optB88-vdW run on NbWS4 (Cm) finished: volume = 19.0 Å³ per atom
PBE run on Si2GeC (Pm) finished: density = 3.719 g/cm³, mean distance to the nearest neighbour = 2.015 Å, lattice constant a = 6.173 Å, lattice constant b = 3.507 Å, lattice constant c = 11.62 Å, β of the conventional cell = 90.42 °
HSEsol run on HfTiO4 (hafnium titanate) (P21/m), (010) slab, 7.7 Å film finished: calculated smallest direct gap = 5.458 eV
LDA run on Hf3GeSe6S2, atomically thin sheet (remark: doubtful: it includes the strain energy of another functional's geometry) finished: energy of mixing from Ge2Se3S and Hf2Se3S as such sheets = 40.13 meV/atom
rev-vdW-DF2 run on WMoS4 (Pmma), sheet, 2 layers finished: cleavage energy = 0.38 J/m²
PBE run on Mg2CdZnTe4 (Cm), neutral Te vacancy (next to 1 Cd, 2 Mg and 1 Zn), 32-atom cell, from the pure elements finished: defect formation energy = 2.87 eV
PBE run on monoclinic GaAlO3(100) surface, 6.0 Å film finished: ionization potential = 7.16 eV
PBE run on Hf2Zr3N5(010) surface (Immm), 9.1 Å film finished: work function = 2.11 eV
LDA run on MgZn3O4 (P3m1), N replacing O (site 1 of 4), 1 in 16 (remark: doubtful: it includes the strain energy of another functional's geometry) finished: substitution energy = 4.63 eV
PBE+D3(BJ) run on K4Br3Cl (Im-3m), S substituting for Br, 1 in 12 finished: calculated widest gap near the Fermi level = 3.729 eV, calculated gap between filled and empty levels = 0.000 eV
PET-OMAD-S+D3(BJ) (machine-learned potential) run on InAlN2 (Pna21) finished: volume = 12.5 Å³ per atom
CHGNet 0.3.0 (machine-learned potential) run on AlIn3P4 (P-43m) finished: bulk modulus = 42 GPa
PBEsol run on YCuTe2(11-20) surface (P3m1), 6.4 Å film finished: mean distance to the nearest neighbour = 2.646 Å, distance between the film's outermost nuclei = 4.673 Å, shortest distance between two atoms = 2.515 Å
optB86b-vdW run on CaBe2As2 (P-3m1) finished: calculated smallest direct gap = 1.366 eV
PET-OMAD-S (machine-learned potential) run on LiAg3 (I4/mmm) finished: volume = 16.0 Å³ per atom
SevenNet-0 (machine-learned potential) run on ZnCdCu2F8 (I422) finished: volume = 12.0 Å³ per atom